Within DFT (r2SCAN), Cs3Ta(O2)4 (I-42m, #121) is found to have a rigidity modulus of 12 GPa and an E of 32 GPa.